Calculated properties

CoRuSi2Zr2 [C2/m] / DFT-r2SCAN / atomic volume: 15 A^3/atom
GeVY [P4/nmm] / DFT-PBEsol / lattice parameter along the a axis: 3.859 Å